Computed values

HSE06 hybrid DFT gives LiMoOBrF4 (space group P1, no. 1) a calculated energy gap of 1.61 eV.